Relaxed structures from a DFT study of one Nb atom on free-standing monolayer 1H-MoTe2 with O in place of one Te of the upper face

They can include metastable forms and reference structures, such as a clean host or a free molecule. Learned potentials proposed many of the starting structures, and made any amorphous part.

A slab (Mo21NbOTe41, net moment 3 μB), relaxed in r2SCAN+rVV10:
64
Lattice="15.928 3.0653 0 -10.6187 12.2614 0 0 0 18" pbc="T T F"
Te 0.034 0.023 6.249
Te -7.063 12.295 6.547
Te -1.748 3.046 6.577
Te 1.813 3.064 6.552
Te 5.354 3.091 6.592
Te 8.884 3.083 6.622
Te -3.521 6.12 6.605
Te 3.564 6.146 6.611
Te 7.107 6.144 6.62
Te 10.63 6.14 6.611
Te 0.035 6.152 6.575
Te -5.276 9.206 6.575
Te -1.739 9.205 6.612
Te 1.801 9.219 6.615
Te 5.323 9.21 6.61
Te 8.852 9.226 6.612
Te -3.518 12.281 6.607
Te 7.067 12.295 6.578
Te 12.443 3.061 6.71
Te 0.047 12.295 6.701
Te 3.554 12.315 6.709
Mo 1.642 0.946 8.263
Mo 14.444 4.032 8.314
Mo 0.039 4.089 8.342
Mo -7.06 10.248 8.342
Mo 5.395 13.562 8.314
Mo 5.299 1.05 8.376
Mo -3.513 4.064 8.398
Mo 3.567 4.073 8.379
Mo 7.114 4.096 8.418
Mo 10.615 4.135 8.429
Mo -1.744 7.137 8.387
Mo -5.29 7.175 8.392
Mo 1.788 7.167 8.403
Mo 5.337 7.164 8.41
Mo 8.87 7.187 8.41
Mo -3.53 10.228 8.397
Mo 0.031 10.186 8.426
Mo 3.575 10.191 8.425
Mo 7.072 10.264 8.402
Mo -1.793 13.325 8.429
Mo 1.787 13.3 8.54
O 0.088 0.054 9.256
Te 1.758 2.97 10.12
Te -7.174 12.295 10.123
Te -1.663 3.018 10.151
Te 5.318 3.07 10.192
Te 8.878 3.089 10.237
Te 12.551 3.257 10.214
Te -3.516 6.121 10.182
Te 0.028 6.102 10.177
Te 3.552 6.111 10.186
Te 7.105 6.148 10.208
Te 10.638 6.177 10.216
Te -5.318 9.226 10.177
Te -1.775 9.164 10.192
Te 1.804 9.196 10.228
Te 5.35 9.197 10.218
Te 8.856 9.25 10.194
Te -3.591 12.273 10.194
Te 3.775 12.307 10.213
Te 7.082 12.387 10.151
Te -0.126 12.191 10.28
Nb 1.812 13.315 11.751

A slab (Mo21NbOTe41, net moment 3 μB), relaxed in r2SCAN+rVV10:
64
Lattice="15.928 3.0653 0 -10.6187 12.2614 0 0 0 18" pbc="T T F"
Nb 3.127 14.312 6.157
Te 15.924 3.063 7.742
Te 3.569 12.255 8.142
Te -1.762 3.049 8.187
Te 1.791 3.032 8.226
Te 5.318 3.074 8.232
Te 8.839 3.07 8.226
Te -3.531 6.119 8.241
Te 0.015 6.13 8.213
Te 10.598 6.162 8.212
Te -5.301 9.193 8.202
Te -1.765 9.19 8.233
Te 5.307 9.176 8.23
Te 8.842 9.209 8.232
Te -7.09 12.291 8.198
Te -3.54 12.268 8.244
Te 0.002 12.257 8.197
Te 7.062 12.264 8.184
Te 12.406 3.105 8.288
Te 3.541 6.118 8.252
Te 7.075 6.133 8.262
Te 1.781 9.189 8.254
Mo 1.612 0.906 9.937
Mo 14.39 4.007 9.899
Mo 5.305 13.502 9.859
Mo 5.291 1.042 10.021
Mo -0.005 4.07 9.988
Mo 3.554 4.063 10.035
Mo 7.087 4.072 10.043
Mo 10.599 4.132 10.009
Mo -1.747 7.138 10.024
Mo 1.766 7.132 10.041
Mo 12.391 7.105 10.009
Mo -5.313 7.163 10.021
Mo 8.859 7.172 10.038
Mo -7.089 10.23 9.967
Mo -3.548 10.207 10.021
Mo -0.002 10.236 10.022
Mo 3.578 10.221 10.039
Mo 7.055 10.232 10.01
Mo -1.736 13.292 10.022
Mo 1.789 13.256 9.986
Mo 5.3 7.154 10.051
O -10.595 12.262 10.818
Te 12.517 3.089 11.725
Te 6.997 12.377 11.728
Te 1.727 2.948 11.77
Te -1.714 2.951 11.767
Te 5.309 3.052 11.843
Te 8.884 3.066 11.829
Te -3.531 6.104 11.8
Te 0.002 6.086 11.823
Te 3.528 6.104 11.841
Te 7.087 6.132 11.832
Te 10.631 6.137 11.833
Te -5.344 9.216 11.804
Te -1.768 9.192 11.814
Te 1.781 9.21 11.816
Te 5.317 9.211 11.843
Te 8.834 9.237 11.82
Te -7.182 12.268 11.772
Te -3.543 12.266 11.803
Te 0.041 12.277 11.819
Te 3.637 12.369 11.752

A slab (Mo21NbOTe41, net moment 3 μB), relaxed in r2SCAN+rVV10:
64
Lattice="15.928 3.0653 0 -10.6187 12.2614 0 0 0 18" pbc="T T F"
Te 5.19 15.26 6.945
Te 12.194 2.967 7.162
Te 0.033 6.28 7.247
Te 3.418 12.181 7.192
Te 5.328 3.043 7.329
Te 1.822 3.21 7.285
Te -5.146 9.073 7.268
Te -6.86 12.177 7.264
Te -0.052 12.205 7.306
Te -1.704 2.989 7.369
Te 8.808 3.059 7.38
Te -3.468 6.08 7.364
Te 7.084 6.147 7.392
Te 10.635 6.126 7.352
Te 3.571 6.18 7.385
Te -1.719 9.175 7.366
Te 1.815 9.212 7.36
Te 5.359 9.24 7.357
Te 8.881 9.211 7.4
Te -3.496 12.205 7.373
Te 7.085 12.369 7.437
Mo 0.267 1.785 8.946
Mo 13.947 3.723 8.981
Mo 4.95 13.332 9.008
Mo 3.639 4.101 9.144
Mo 10.654 4.062 9.124
Mo 0.115 4.41 9.112
Mo 12.421 7.105 9.142
Mo -6.713 10.105 9.142
Mo 3.582 10.279 9.139
Nb -8.852 11.757 9.07
Mo -1.741 13.242 9.148
Mo 1.712 13.248 9.078
Mo 5.404 1.043 9.16
Mo 7.043 4.083 9.169
Mo -5.213 7.122 9.169
Mo -1.701 7.129 9.163
Mo 8.888 7.136 9.171
Mo 1.752 7.198 9.16
Mo 5.324 7.22 9.175
Mo -3.492 10.137 9.166
Mo 0.043 10.22 9.151
Mo 7.089 10.255 9.167
O 5.084 15.254 9.95
Te -1.62 2.885 10.768
Te 1.785 3.004 10.834
Te 7.019 12.465 10.805
Te 8.856 3.059 10.921
Te 3.55 6.148 10.94
Te 10.673 6.094 10.946
Te 1.83 9.236 10.947
Te 8.878 9.218 10.944
Te -3.488 12.217 10.947
Te 0.008 12.245 10.947
Te 5.314 3.043 10.99
Te 12.361 2.978 10.972
Te -3.458 6.053 10.955
Te 7.088 6.143 10.957
Te 0.043 6.224 11.05
Te -1.706 9.177 10.958
Te 5.339 9.269 10.97
Te -6.936 12.192 11.005
Te 3.48 12.317 10.971
Te -5.167 9.09 11.055

A slab (Mo21NbOTe41, net moment 3 μB), relaxed in r2SCAN+rVV10:
64
Lattice="15.928 3.0653 0 -10.6187 12.2614 0 0 0 18" pbc="T T F"
Te 4.961 15.114 6.627
Te 3.3 12.057 7
Te -6.788 12.233 6.971
Te -5.167 9.097 7.149
Te 12.251 3.034 7.15
Te 5.322 9.174 7.227
Te -3.488 12.25 7.246
Te -0.101 12.208 7.223
Te 7.082 12.283 7.159
Te 8.819 3.082 7.305
Te 0.058 6.097 7.346
Te 10.705 6.138 7.32
Te 7.129 6.153 7.337
Te -1.746 9.14 7.289
Te 1.741 9.107 7.297
Te 8.913 9.186 7.273
Te -1.579 3.024 7.418
Te 5.286 3.137 7.368
Te -3.455 6.042 7.362
Te 3.537 6.1 7.395
Te 1.789 2.829 7.806
Nb -9.012 11.81 8.536
Mo 4.913 13.225 8.718
Mo 14.144 3.788 8.902
Mo -6.816 10.231 8.903
Mo 1.713 13.221 8.945
Mo 5.413 1.043 9.044
Mo 3.534 10.227 9.005
Mo 7.085 10.238 8.984
Mo -3.441 3.982 9.145
Mo 7.105 4.11 9.137
Mo 10.637 4.073 9.074
Mo -1.711 7.148 9.135
Mo -5.264 7.167 9.077
Mo 5.342 7.215 9.105
Mo 8.926 7.171 9.11
Mo -3.533 10.2 9.05
Mo -0.006 10.213 9.068
Mo -1.781 13.27 9.078
Mo 1.768 7.159 9.179
Mo 3.616 4.172 9.297
Mo 0.095 4.289 9.323
O 5.09 15.08 9.798
Mo 0.808 1.531 9.972
Te 6.984 12.518 10.5
Te -7.254 12.426 10.686
Te 12.433 2.963 10.807
Te 5.35 9.318 10.835
Te 8.843 9.278 10.845
Te 0.007 12.264 10.841
Te 3.5 12.298 10.783
Te -1.574 2.792 10.883
Te 8.891 3.054 10.892
Te -3.506 6.086 10.885
Te 10.678 6.091 10.913
Te 7.131 6.183 10.901
Te -5.302 9.22 10.879
Te -1.775 9.229 10.881
Te 1.8 9.27 10.876
Te -3.541 12.232 10.881
Te 5.399 3.036 10.96
Te 3.631 6.294 10.988
Te -0.007 6.306 11.07
Te 1.875 3.516 11.373

A slab (Mo21NbOTe41, net moment 3 μB), relaxed in r2SCAN+rVV10:
64
Lattice="15.928 3.0653 0 -10.6187 12.2614 0 0 0 18" pbc="T T F"
Te -1.835 3.432 6.954
Te 12.264 2.973 7.14
Te -3.582 6.283 7.203
Te 8.821 9.197 7.233
Te -7.028 12.211 7.222
Te 5.231 3.031 7.345
Te 8.785 3.06 7.253
Te 3.492 6.044 7.341
Te 7.01 6.094 7.292
Te 10.578 6.139 7.256
Te 0.013 6.156 7.308
Te -5.282 9.233 7.253
Te -1.734 9.229 7.27
Te 1.804 9.197 7.334
Te 5.294 9.17 7.309
Te 0.006 12.238 7.277
Te -3.523 12.274 7.309
Te 3.643 12.311 7.342
Te 7.133 12.257 7.277
Te 1.66 2.88 7.484
Te 15.74 3.226 7.543
Mo 13.566 4.684 8.775
Mo 10.571 4.04 9.029
Mo -3.55 4.251 8.965
Mo -5.347 7.193 9.038
Mo 8.8 7.164 9.033
Mo 7.05 4.05 9.101
Mo -0.235 4.11 9.105
Mo 1.763 7.132 9.126
Mo 5.267 7.119 9.108
Mo -1.791 7.196 9.064
Mo -7.007 10.219 9.091
Mo -3.506 10.21 9.077
Mo 0.01 10.231 9.101
Mo 3.578 10.234 9.116
Mo 7.106 10.197 9.072
Mo -5.325 13.229 9.115
Mo 1.767 13.241 9.066
Mo -1.735 13.309 9.082
Mo 1.99 0.667 9.204
Mo 3.477 4.019 9.162
Mo 5.516 13.254 9.153
Nb -0.437 1.136 10.241
O -10.016 11.782 10.424
Te 12.497 3.102 10.804
Te 10.603 6.147 10.758
Te -3.601 6.219 10.836
Te 1.628 2.906 10.903
Te 5.292 3.018 10.91
Te 8.862 3.075 10.892
Te 3.509 6.089 10.928
Te 7.072 6.116 10.87
Te -0.049 6.153 10.897
Te -5.264 9.179 10.875
Te -1.751 9.208 10.89
Te 1.792 9.21 10.898
Te 5.331 9.186 10.889
Te 8.856 9.17 10.855
Te 7.206 12.18 10.936
Te -3.483 12.256 10.872
Te 0.023 12.277 10.896
Te 3.614 12.327 10.882
Te -1.98 3.313 11.015
Te -6.915 12.13 11.046

A slab (Mo21NbOTe41, net moment 1 μB), relaxed in r2SCAN+rVV10:
64
Lattice="15.928 3.0653 0 -10.6187 12.2614 0 0 0 18" pbc="T T F"
Te 0.033 0.048 6.757
Te 1.802 3.107 7.027
Te -7.045 12.265 7.026
Te -1.805 3.047 7.103
Te 5.354 3.072 7.109
Te -0.026 6.126 7.089
Te 3.563 6.135 7.112
Te -5.343 9.18 7.128
Te -1.794 9.177 7.129
Te 1.751 9.161 7.104
Te 5.331 9.162 7.123
Te -3.532 12.246 7.126
Te -0.015 12.241 7.116
Te 3.504 12.194 7.092
Te 12.435 3.043 7.154
Te 8.902 3.067 7.162
Te -3.582 6.12 7.157
Te 7.109 6.127 7.166
Te 10.616 6.122 7.169
Te 8.801 9.211 7.195
Te 6.98 12.276 7.18
Mo 1.756 1.017 8.726
Mo 14.366 4.018 8.823
Mo 5.104 13.571 8.784
Mo 5.291 1.023 8.888
Mo 0.005 4.058 8.852
Mo 3.547 4.074 8.879
Mo 7.104 4.072 8.94
Mo -1.779 7.128 8.92
Mo 1.753 7.114 8.895
Mo 5.311 7.14 8.944
Mo 12.387 7.131 8.947
Mo 3.553 10.107 8.899
Mo -3.565 10.2 8.924
Mo -0.013 10.198 8.916
Mo -7.086 10.292 8.886
Mo 1.753 13.217 8.919
Mo -1.767 13.265 8.93
Mo 10.683 4.084 8.955
Mo -5.341 7.164 8.962
Mo 8.861 7.15 8.978
Mo 6.987 10.188 8.982
O 0.132 0.118 9.695
Te 1.752 2.984 10.618
Te -1.694 2.978 10.668
Te 8.887 3.046 10.731
Te 12.551 3.003 10.745
Te 5.301 3.051 10.696
Te -3.544 6.121 10.734
Te -0.004 6.073 10.687
Te 3.517 6.086 10.7
Te 7.08 6.108 10.747
Te 1.745 9.134 10.698
Te -5.372 9.233 10.722
Te -1.788 9.175 10.711
Te -0.021 12.229 10.727
Te -7.17 12.315 10.651
Te -3.573 12.257 10.704
Te 6.9 12.473 10.675
Te 10.644 6.119 10.764
Te 5.273 9.146 10.776
Te 8.81 9.224 10.761
Te 3.41 12.108 10.793
Nb 4.687 14.435 11.243

A slab (Mo21NbOTe41, net moment 3 μB), relaxed in r2SCAN+rVV10:
64
Lattice="15.928 3.0653 0 -10.6187 12.2614 0 0 0 18" pbc="T T F"
Nb 3.351 13.944 6.152
Te -10.614 12.258 7.745
Te 12.41 3.102 8.144
Te 1.801 3.031 8.203
Te -1.766 3.055 8.183
Te 5.336 3.07 8.237
Te -3.531 6.134 8.226
Te 0.013 6.129 8.2
Te 10.611 6.147 8.229
Te -5.297 9.201 8.209
Te -1.757 9.205 8.243
Te 1.778 9.179 8.217
Te 5.333 9.161 8.213
Te -7.085 12.291 8.221
Te -3.54 12.272 8.235
Te 0.002 12.27 8.196
Te 7.072 12.274 8.189
Te 8.866 3.075 8.263
Te 3.554 6.111 8.252
Te 7.096 6.124 8.257
Te 8.849 9.209 8.252
Te 3.584 12.256 8.286
Mo 1.604 0.933 9.938
Mo 14.357 3.981 9.86
Mo 5.356 13.523 9.898
Mo 5.311 1.042 10.03
Mo 3.554 4.049 10.028
Mo 0.019 4.069 9.97
Mo 10.655 4.126 10.043
Mo -1.747 7.136 10.016
Mo 1.764 7.145 10.022
Mo 12.396 7.138 10.005
Mo -5.293 7.174 10.027
Mo 5.325 7.153 10.043
Mo 8.859 7.161 10.048
Mo -7.087 10.219 9.984
Mo -3.549 10.229 10.025
Mo 0.039 10.245 10.015
Mo 3.573 10.172 10.004
Mo 7.042 10.249 10.015
Mo -1.748 13.266 10.029
Mo 1.761 13.316 9.986
Mo 7.088 4.086 10.054
O 0.019 0.017 10.819
Te -1.707 2.946 11.728
Te 3.625 12.356 11.723
Te 1.729 2.957 11.776
Te 5.311 3.056 11.847
Te 8.896 3.062 11.826
Te 12.545 3.099 11.752
Te -3.519 6.116 11.81
Te 0.008 6.084 11.806
Te 3.532 6.103 11.818
Te 7.093 6.134 11.848
Te 10.648 6.148 11.84
Te -5.33 9.22 11.816
Te -1.749 9.201 11.796
Te 1.792 9.202 11.815
Te 5.315 9.206 11.836
Te 8.837 9.242 11.813
Te -7.182 12.276 11.769
Te -3.543 12.266 11.826
Te 0.046 12.284 11.819
Te 7.012 12.375 11.767
